DFT results

ZrTi3O8 (Pm)
functional: DFT-PBEsol
a-axis length: 6.040 Å
cell parameter along the b axis: 3.790 Å
c-axis lattice parameter: 9.186 Å
ρ: 2.865 g/cm³
mean nearest-neighbor separation: 1.857 Å
cell angle beta (conventional cell): 90.82 degrees

InGaScAlO6 (R3)
functional: DFT-PBEsol
a-axis length: 5.161 Å
c-axis lattice parameter: 13.73 Å
ρ: 5.542 g/cm³
mean nearest-neighbor separation: 1.964 Å